First-principles data

Q: What does ωB97X-D3(BJ) give for the gas-phase reaction MoOF4 + cyclo[OSiH2OSiH2] → MoO(OSiH2OSiH2F)F3 (second reactant: a molecular model of a siloxane ring of two Si; surface modeled: silica) (remark: the new group bends back onto the metal, which a surface may not allow)?
A: The Hirshfeld charge on the Mo in the product is 1.06 e and the Hirshfeld charge on the Si at the reaction site in the product is 0.52 e.

Task: estimate the ωB97X-D3(BJ) result for the gas-phase reaction Mo(cyclo[CH2CHCHCHCHCHCH])(CO)2 + Si(OH)(NH2)3 → MoH(cyclo[CH2CHCHCHCHCHCH])(OSi(NH2)3)(CO)2 (second reactant: a molecular model of a silanol on nitride; surface modeled: silicon nitride).
Answer: Hirshfeld charge on the Mo in the product 0.43 e

Task: estimate the ωB97X-D3(BJ) result for the addition reaction MoO2F2 + CH4 → Mo(CH3O)(OH)F2 in the gas phase.
Answer: Hirshfeld charge on the Mo in the product 0.91 e and Hirshfeld charge on the C in the product -0.03 e

Q: What does ωB97X-D3(BJ) give for the gas-phase reaction MoCl5 + cyclo[NHSiH2NHSiH2] → Mo(NHSiH2NHSiH2Cl)Cl4 (second reactant: a molecular model of a silazane ring of two Si; surface modeled: silicon nitride)?
A: The Hirshfeld charge on the Mo in the product is 0.70 e and the Hirshfeld charge on the Si at the reaction site in the product is 0.39 e.

Q: What does ωB97X-D3(BJ) give for the gas-phase reaction MoOF4 + Si(CH3)(OSiH3)3 → Mo(OSi(OSiH3)3)(CH3)F4 (second reactant: a molecular model of a methyl; surface modeled: a low-k organosilicate)?
A: The Hirshfeld charge on the Mo in the product is 1.04 e and the Hirshfeld charge on the Si at the reaction site in the product is 0.61 e.

Q: What does ωB97X-D3(BJ) give for the insertion MoO2F2(g) + SiF2(g) → MoO2(SiF3)F(g) (remark: a species has a lower, rearranged form)?
A: The Hirshfeld charge on the Mo in the product is 0.91 e and the Hirshfeld charge on the Si in the product is 0.45 e.

Task: estimate the ωB97X-D3(BJ) result for the gas-phase addition MoO2(acac)2 + H2 → MoH(O)(acac)2(OH) (acac: acetylacetonate).
Answer: Hirshfeld charge on the Mo in the product 0.84 e

Task: estimate the ωB97X-D3(BJ) result for the addition reaction MoO2Cl2 + SiH4 → Mo(SiH3O)(OH)Cl2 in the gas phase.
Answer: Hirshfeld charge on the Mo in the product 0.78 e and Hirshfeld charge on the Si in the product 0.39 e

Q: What does ωB97X-D3(BJ) give for the addition reaction MoO2Cl2 + BCl3 → MoO(BCl2O)Cl3 in the gas phase?
A: The Hirshfeld charge on the Mo in the product is 0.88 e and the Hirshfeld charge on the B in the product is 0.20 e.

Q: What does ωB97X-D3(BJ) give for the addition reaction MoO2Cl2 + SiH4 → MoO(SiH3)(OH)Cl2 in the gas phase?
A: The Hirshfeld charge on the Mo in the product is 0.75 e.

Q: What does ωB97X-D3(BJ) give for the gas-phase reaction MoCp2 + Si(NH2)4 → MoH(NHSi(NH2)3)Cp2 (second reactant: a molecular model of an amino group; surface modeled: silicon nitride)?
A: The Hirshfeld charge on the Mo in the product is 0.49 e.

Task: estimate the ωB97X-D3(BJ) result for the gas-phase reaction MoOCl4 + Si(OH)2(OSiH3)2 → Mo(OSi(OH)(OSiH3)2)(OH)Cl4 (second reactant: a molecular model of a geminal silanol; surface modeled: silica).
Answer: Hirshfeld charge on the Mo in the product 0.86 e